Calculated properties

* cubic CaNi₄Y [F4̄3m]: r2SCAN atomic volume 15.0 Å^3/atom